We ran rev-vdW-DF2//r2SCAN+rVV10 on the ligand transfer F* + AlCl(CH3)2 → Cl* + AlF(CH3)2, which hands Cl to a top Ga atom (originally bonded to 5 F) on fivefold-coordinated site on GaF₃(011̄2) (surface unit cell of 2.01 nm²) (remark: not checked against measurements) and found that its lowest bound-state energy found, referenced to the separated reactants is -2.71 eV.
We ran RPBE//r2SCAN+rVV10 on the ligand transfer F* + NbCl5 → Cl* + NbFCl4, which hands Cl to a top Al atom (originally bonded to 5 F) on alpha-AlF₃ (011̄2), 5-fold coordinated site (surface unit cell of 1.92 nm²) (remark: not checked against measurements) and found that its lowest bound-state energy found, referenced to the separated reactants is -0.41 eV.